Compound  Symmetry  System  Method  Remark  Specific surface energy [J/m²]
rhombohedral Y3N2 (11-20) surface  R-3m, no. 166  slab thickness = 6.9 Å  PET-OMat-S (machine-learned potential)  -  1.0
cotunnite-type MnF2  Pnma  (001) surface, 10.3 Å film  PBEsol  not the ground state; doubtful: the cells may differ in a second way, such as a distortion that only some of them made, so their differences needn't come from the stated change  0.2
BaCu2Al  R-3m  (11-20) surface, 12.8 Å film  HSE06  doubtful: it includes the strain energy of another functional's geometry  0.9
hexagonal Nb3Se4 (0001) surface  P6_3/m, no. 176  slab thickness = 6.9 Å  PBEsol  -  1.1